Computed values

Within DFT (LDA), the (10-10) surface of AgLiCl2 [R-3m] (8.6 Å film) is found to have a calculated band gap of 1.80 eV. The (11-20) surface of HfZr [P-6m2, hexagonal] (9.5 Å film) was studied in DFT (r2SCAN) (remark: doubtful), where its density of states within about 0.2 eV of the Fermi level equals 0.607 states/eV per atom. In4NP2As [R3m, rhombohedral] was studied in PET-OMat-S (machine-learned potential) (remark: without LO-TO splitting), where its highest zone-center phonon equals 477 cm⁻¹. The (11-20) surface of alpha-MoB2 [P6/mmm] (7.5 Å film) was studied in vdW-DF-cx, where its density of states within about 0.2 eV of the Fermi level equals 0.681 states/eV per atom. Within DFT-PBEsol, Co2GeSi [P21, monoclinic] is found to have a volume of 11.2 Å³ per atom. ScAl3Ga4O12 [R3] was studied in DFT-PBEsol, where its volume equals 9.5 Å³ per atom. Within SevenNet-l3i5 (machine-learned potential), the (010) surface of Ca4CTeI2 [C2/m, monoclinic] (10.4 Å film) is found to have a surface energy of 0.37 J/m². Within DFT (r2SCAN), K2H4PN [Pm] is found to have an electron effective mass of 0.45 electron masses.